With r2SCAN meta-GGA, we obtain for an O atom (neighbours Ga at 2.03 Å (which has 5 O), Zn at 2.06 Å (4 O), In at 2.09 Å (5 O), In at 2.32 Å (6 O); 2.78 Å from the defect) at an O vacancy holding one H (charge +1; as H on metal; the missing O was bonded to 1 In, 1 Ga and 2 Zn; nearest metals Ga at 1.9 Å, In at 2.3 Å, Zn at 2.6 Å, Zn at 3.1 Å and In at 3.6 Å) in amorphous InGaZnO4 (a-InGaZnO4) (remark: such values missed their lab check; a learned potential made the glass; includes a lasting rearrangement of the glass) a ¹⁷O quadrupolar coupling constant C_Q of -2.35 MHz and a quadrupole asymmetry parameter η of 0.57.

With HSE06 on r2SCAN geometries, we obtain for an O atom (neighbours Ga at 1.85 Å (which has 4 O), In at 2.03 Å (5 O), In at 2.08 Å (5 O); 3.81 Å from the defect) at interstitial H (charge -1; as H on metal; nearest metals Zn at 1.7 Å, In at 1.9 Å, Ga at 2.4 Å, Zn at 3.2 Å and In at 3.3 Å) in a-In–Ga–Zn–O with cation ratio In:Ga:Zn = 3:1:2 (remark: such values missed their lab check; a learned potential made the glass; usually not the lowest form at this charge) a ¹⁷O quadrupolar coupling constant C_Q of 4.38 MHz and a quadrupole asymmetry parameter η of 0.42.

Calculations on an O atom (bonded to 2 In and 1 Ga; 1.61 Å from the defect) at interstitial H (charge +1; as a hydroxyl; nearest metals Ga at 2.5 Å, In at 2.6 Å, In at 2.6 Å, In at 2.9 Å and In at 2.9 Å) in non-crystalline In-Ga oxide of metal composition In:Ga = 1:2 with HSE06 on r2SCAN geometries (remark: such values missed their lab check; a learned potential made the glass; includes a lasting rearrangement of the glass) yield a ¹⁷O quadrupolar coupling constant C_Q of 4.64 MHz.

Calculations on an O atom (bonded to 1 In and 3 Zn; to 1 In and 2 Zn without the defect; 3.60 Å from the defect) at an O vacancy holding one H (charge -1; as H on metal; the missing O was bonded to 3 In and 1 Zn; nearest metals Zn at 1.8 Å, In at 2.2 Å, In at 2.7 Å, In at 2.8 Å and In at 3.4 Å) in a-In–Ga–Zn–O with cation ratio In:Ga:Zn = 2:1:1 with HSE06 on r2SCAN geometries (remark: such values missed their lab check; a learned potential made the glass; it may ionize in a larger cell; metals trap two of the electrons, and in HSE06 such forms are almost never as stable as charge +1) yield a ¹⁷O quadrupolar coupling constant C_Q of -2.69 MHz.

Calculations on an O atom (bonded to 1 In, 2 Ga and 1 Zn at 1.89 to 2.29 Å) in amorphous In-Ga-Zn oxide (In:Ga:Zn = 1:1:2) (defect-free, quenched sample 1) with HSE06 on r2SCAN geometries (remark: such values missed their lab check; a learned potential made the glass) yield a ¹⁷O quadrupolar coupling constant C_Q of -4.50 MHz.

Calculations on an O atom (bonded to 1 Ga and 2 Zn; 1.86 Å from the defect) at an O vacancy holding two H (charge +2; as one H on metal and a hydroxyl; the missing O was bonded to 2 Ga and 1 Zn; nearest metals Ga at 1.7 Å, Zn at 1.9 Å, Ga at 2.5 Å, Ga at 3.1 Å and In at 3.5 Å) in a-In–Ga–Zn–O with cation ratio In:Ga:Zn = 1:3:2 with r2SCAN meta-GGA (remark: such values missed their lab check; a learned potential made the glass) yield a ¹⁷O quadrupolar coupling constant C_Q of 3.51 MHz and a quadrupole asymmetry parameter η of 0.84.

With LAK on r2SCAN geometries, we obtain for an O atom (bonded to 2 In and 2 Ga; 3.72 Å from the defect) at interstitial H (charge +1; as a hydroxyl; nearest metals Zn at 2.3 Å, Zn at 2.4 Å, Zn at 2.4 Å, In at 2.5 Å and Ga at 3.0 Å) in a-In–Ga–Zn–O with cation ratio In:Ga:Zn = 4:2:3 (remark: such values missed their lab check; a learned potential made the glass) a ¹⁷O quadrupolar coupling constant C_Q of 3.26 MHz.

Calculations on an O atom (bonded to 2 In and 1 Zn at 1.92 to 2.07 Å) in non-crystalline In-Zn oxide of metal composition In:Zn = 2:1 (defect-free, quenched sample 1) with LAK on r2SCAN geometries (remark: such values missed their lab check; a learned potential made the glass) yield a ¹⁷O quadrupolar coupling constant C_Q of 5.01 MHz.

With r2SCAN with semicore states, we obtain for an O atom (bonded to 3 In at 2.00 to 2.13 Å) in amorphous In-Ga oxide (In:Ga = 1:1) (defect-free, quenched sample 4) (remark: such values missed their lab check; a learned potential made the glass) a ¹⁷O quadrupolar coupling constant C_Q of 4.15 MHz.